Simulation summary

Crystal & Symmetry & Case & Theory & Result \\
\hline
Sn2PtS3Se3 & P3m1 & -2.4% uniaxial strain along [0001] & HISS & theoretical electronic band gap 1.01 eV \\
In2Al3Sb5 & R-3m & - & r2SCAN+SOC & density of states N(E) averaged over approximately EF ± 0.2 eV 0.546 states/eV per atom \\